First-principles data

- (Ag0.25Cu0.75)2CdSiS4 [No. 31], configurationally random alloy: DFT-r2SCAN mean nearest-neighbour Ag–S distance 2.51 angstrom, mean nearest-neighbour Cu–S distance 2.31 angstrom
- ZnAl2O4 spinel [Fd-3m], interstitial Zn, in the growth that favours it most: r²SCAN with HSE06 band edges (remark: further charges may be stable) defect formation enthalpy with the Fermi energy at midgap 3.56 eV
- Al2Bi2Ag2S3Cl8 [No. 190], (0001) face, terminated by Cl over Al: r²SCAN+rVV10 surface energy σ 0.1 J/m^2
- NH4SnSO4F [No. 14], (001) face, terminated by HO (out of HO2) over O, NS (out of NHS), H (out of NHS), O, 2 H, F, O (out of HO2), Sn, Sn, HO2, F, O, 2 H, O, NHS, NHS, O, 2 H, O, F, HO2 and Sn, from the bulk band edges: r²SCAN+rVV10 EA 2.9 eV
- GeSi3O8 [P3221], Al on Si's site, site 6c at 0.23 0.5 0.68: r²SCAN with HSE06 band edges (remark: further charges may be stable) ZPL position for electron capture by a center of charge 0 4.54 eV, lattice reorganization energy λ (e⁻ capture, initial q = 0) 1.41 eV, avg. phonon energy (e⁻ capture at q = 0) 87 meV, lower-bound estimate of the Huang–Rhys parameter S for electron trapping in charge state 0 16.1, classical ΔEb for nonradiative electron capture at charge 0 1.75 eV, PL band maximum ħω_max for radiative capture of a CBM electron in charge state 0 3.13 eV
- SrVO2(PO4) [P21/c], (100) surface, ending in O over O and VP, from the bulk band edges: DFT-r2SCAN EA 5.8 eV
- Ag3NSeO3 [No. 161], nitrogen vacancy: DD-RSH-CAM (0/+) CTL above the VBM 1.69 eV, donor ionization energy (0/+) 0.89 eV, acceptor ionization energy (-/0) 1.96 eV, (-/0) CTL below the CBM 0.62 eV
- In5AgTe8 [No. 111], (103) face, terminated by 2 Te over In, from the bulk band edges: DFT-HSE06 EA 4.6 eV